DFT results

According to r2SCAN meta-GGA, a single interstitial Cu atom in a-Ge2As3Se5 (total charge +1, sample mean over the set of cells) (remark: a learned potential made the glass) has a Bader charge of Cu (at the transition state of migration) of 0.44 e, a net spin moment (at the transition state of migration) of 0 μB, a distance from Cu to its nearest atom (at the transition state of migration) of 2.38 Å and a strain energy of the glass (at the transition state of migration) of 0.43 eV.
At the scalar-relativistic PBE0 level, the N + Ca system (two neutral atoms in free space) (collision treated classically, repulsive wall only, lowest state found, as a function of relative translational energy) (remark: not checked against measurements) shows a momentum-transfer cross section (at 100 eV) of 2.01 Å².
According to r2SCAN meta-GGA, boron-doped zinc blende GaN, 4.17 at.% on the cation sublattice (cell and ions relaxed to zero stress, single Ga46B2N48 SQS cell) (remark: not checked against measurements) has a lattice constant a of 4.462 Å.
At the LC-ωPBE level, a three-coordinate Si site (bonded to 2 Si and 1 O) close to the interface in the Si(001)/nitrided SiO2 IL/HfO2 stack (0.4 Å into the Si from interface 4, the lower (001) face of Si against SiO2, total charge 0, reaction: Si• + H2 → Si-H + H) (remark: one path at one site in one model; the released atom ends up bonded, not free; more than one step, with one saddle converged; the same calculation in HSE06 missed its lab check) shows an energy of the transition state relative to the neutral dangling bond alone and H2 in the gas of 0.95 eV.
According to r2SCAN+rVV10, a free-standing rutile (P42/mnm) SnO2(001) slab with 11 cation layers (before adsorption) (remark: not checked against measurements; the k-mesh can miss a band edge) has an electron affinity (from the bulk band edge, mean of both faces) of 4.83 eV.
According to rev-vdW-DF2, the (211) VAl3 surface in I4/mmm (outer planes as cut: V/Al/Al/Al at depths of 0.0/0.4/0.8/1.2 Å, axes: 3.8 × 3.8 × 8.3 Å) (remark: not checked against measurements) has a surface energy (at mid-range chemical potentials) of 2.43 J/m2, a surface energy (Al-poor limit) of 2.31 J/m2 and a surface energy (Al-rich limit) of 2.54 J/m2.
According to harmonic transition-state theory on rev-vdW-DF2, the surface step SiH4* + Cl* → SiH3* + HCl* on the Co/Si-terminated (100) face of CoSi (remark: this method missed its lab check on barriers) has a log10 of the forward rate constant in s⁻¹ (200 °C, per site at unit coverages) of 6.0, a log10 of the forward rate constant in s⁻¹ (300 °C, per site at unit coverages) of 7.2, a log10 of the forward rate constant in s⁻¹ (400 °C, per site at unit coverages) of 8.0 and a log10 of the backward rate constant in s⁻¹ (300 °C, per site at unit coverages) of 11.5.
At the RPBE-D3//r2SCAN+rVV10 level, SiH2(NHtBu)2 adsorbed on fluorinated α-Al2O3(0001), with 15.3 bridging F per nm² (adsorbed without dissociation, 0.73/nm²) (remark: not checked against measurements) shows an adsorption energy (negative if bound) of -0.56 eV.
At the RPBE//rev-vdW-DF2 level, the reaction MoO2(NH3)Cl* → MoO2Cl* + NH3* on Mo/N-terminated β-Mo2N(001) (remark: DFT didn't follow the whole path) shows an activation barrier from the adsorbed reactant of 0.25 eV.
At the HISS level, O-vacancy defect near the interface of an amorphous Al2O3 film on amorphous InGaZn4O7 (1.4 Å into the amorphous InGaZn4O7 from interface 2, total charge 0, reaction: the O vacancy + H2 → 2 H on its cations) (remark: one path at one site in one model; not checked against measurements) shows an energy of the transition state relative to the neutral site alone and H2 in the gas of 1.41 eV and an energy of the final state relative to the neutral site alone and H2 in the gas of -0.08 eV.
According to ωB97M-V/C-PCM//B3LYP-D4, Sn–O bond cleavage in Sn(CH3)(OH)2-OSn(OH)2CH3 (tin-oxo photoresist cluster model) by NH3 in aqueous solution (3 additional explicit water molecules, 1 M etchant, alternative to the lowest pathway found, incoming group binds to the metal first) (remark: this method missed its lab check; the metal has fewer neighbors than in many solids, so may react far more easily than its film; the metal may hold too few waters; ωB97M-V's barriers on metals are below measured ones; forms with a further bridge, which can be much lower, were left out) has a Gibbs energy barrier at 25 °C (largest rise from the reactants or any minimum reached first) of 24.7 kJ/mol.
At the r2SCAN meta-GGA level, interstitial Si (Si_i) in 4H-SiC in P6_3mc (4H polytype, charge 0, Cs symmetry, local vibrational mode: the highest of 4 found about its light atoms, mainly a stretch of C-Si) (remark: further local modes may be missing) shows a share of the mode's kinetic energy (on a C 1.77 Å from the defect's Si) of 0.65, a share of the mode's kinetic energy (on the defect's Si) of 0.14, a share of the mode's kinetic energy (on a nearby C) of 0.08 and a share of the mode's kinetic energy (on a Si 2.14 Å from the defect's Si) of 0.03.